{"formula": "monoclinic NiWO4", "sg": "P2_1/c", "case": "(0 0 1)-oriented surface, 7.5 Å thick film", "xc": "CHGNet 0.3.0 (machine-learned potential)", "remark": "doubtful: the cell's symmetry or starting geometry may have kept it from a lower structure", "surface energy γ [J m-2]": 0.79}
{"formula": "monoclinic VTaC2", "sg": "C2/m", "case": "(1 0 0)-oriented surface, 6.5 Å thick film", "xc": "HSE06 hybrid DFT", "remark": "doubtful: it includes the strain energy of another functional's geometry", "surface energy γ [J m-2]": 1.51}